Simulation summary

Compound, Space group, System, Method, Remark, Surface energy σ [J/m^2]
Ba4Mg5Y, P4/mmm, "(110) surface, 11.6 Å film", optPBE-vdW, doubtful: it includes the strain energy of another functional's geometry, 0.52
LiBC, P63/mmc, "(11-20) surface, 4.1 Å film", r2SCAN, -, 3.13
Cs2HOCl(010) surface, "P21/m, #11", t_film = 9.3 Å, PBEsol, -, 0.17
V2WSi2(100) surface, "P4/mbm, #127", t_film = 12.9 Å, r2SCAN, -, 2.50
Ti4IrCu(110) surface, "P4/mmm, #123", t_film = 4.2 Å, LDA, doubtful: it includes the strain energy of another functional's geometry, 2.45
orthorhombic cobalt diselenide(010) surface, "Pnnm, #58", t_film = 11.4 Å, LDA, doubtful: it includes the strain energy of another functional's geometry, 0.70
RhBi2, P-1, "(110) surface, 9.7 Å film", HSE06, doubtful: it includes the strain energy of another functional's geometry, 0.50
CoCu(11-20) surface, "R-3m, #166", t_film = 7.4 Å, HSE06, doubtful: it includes the strain energy of another functional's geometry, 1.54
LaPd2GeSb(110) surface, "P4/nmm, #129", t_film = 8.9 Å, r2SCAN, -, 1.07
W2Cr(001) surface, "Cmcm, #63", t_film = 6.5 Å, r2SCAN, -, 3.49
Sr5CaZn4, P4/mmm, "(110) surface, 8.2 Å film", PBEsol, -, 0.58
Rh2Pt(001) surface, "I4/mmm, #139", t_film = 11.5 Å, HSE12, doubtful: it includes the strain energy of another functional's geometry, 3.02
Ti3Ru3Ni2Al2(010) surface, "Amm2, #38", t_film = 6.2 Å, PBEsol, -, 2.41
MgCu2GeSe4(100) surface, "I-42m, #121", t_film = 5.7 Å, PBEsol, -, 0.43
PtAg(110) surface, "P4/nmm, #129", t_film = 3.9 Å, PBEsol, -, 1.78
ordered Mg0.25Cd0.75S0.75Se0.25(010) surface, "Cm, #8", t_film = 4.1 Å, PBEsol, -, 0.38
NbFeIrAl(110) surface, "F-43m, #216", t_film = 8.6 Å, PET-OMat-S (machine-learned potential), -, 1.99
CoIn8(10-10) surface, "P-62m, #189", t_film = 20.2 Å, PBEsol, -, 0.56
BaCuSF, P4/nmm, "(100) surface, 16.1 Å film", r2SCAN+D4+SOC, doubtful: it includes the strain energy of another functional's geometry, 0.61
CsBr3, Pnma, "(010) surface, 6.5 Å film", PBEsol, -, 0.07
SrRu2O6, P-31m, "(10-11) surface, 10.2 Å film", PBEsol, -, 0.71
Sr3Ni3Ga4(11-20) surface, "R3m, #160", t_film = 20.5 Å, HSE06, doubtful: it includes the strain energy of another functional's geometry, 1.03
ordered Ga0.5Al0.5As(11-20) surface, "P-3m1, #164", t_film = 7.5 Å, r2SCAN, -, 0.26
TiSnS4(110) surface, "Imma, #74", t_film = 10.0 Å, r2SCAN, -, 0.34
ZrTiAg(110) surface, "P4/nmm, #129", t_film = 9.8 Å, HSE06, doubtful: it includes the strain energy of another functional's geometry, 1.82
Ti2WAl(110) surface, "P4/mmm, #123", t_film = 6.8 Å, rMS-RPBEl, doubtful: it includes the strain energy of another functional's geometry, 2.35
CaMnSb2(100) surface, "P4/nmm, #129", t_film = 8.6 Å, r2SCAN, not the ground state; doubtful: it includes the strain energy of another functional's geometry, 0.82
Cu2Ru3O8(100) surface, "C2/m, #12", t_film = 14.1 Å, LDA, doubtful: it includes the strain energy of another functional's geometry, 0.61
ScCu2Si(001) surface, "Cmcm, #63", t_film = 12.6 Å, HISS, doubtful: it includes the strain energy of another functional's geometry, 1.58
CoPd3, I4/mmm, "(100) surface, 7.6 Å film", mBEEF, doubtful: it includes the strain energy of another functional's geometry, 1.26
TaFeSi(100) surface, "Pnma, #62", t_film = 12.2 Å, r2SCAN+rVV10, doubtful: it includes the strain energy of another functional's geometry, 3.35
LaRhAl2(001) surface, "Cmcm, #63", t_film = 10.9 Å, r2SCAN, -, 1.41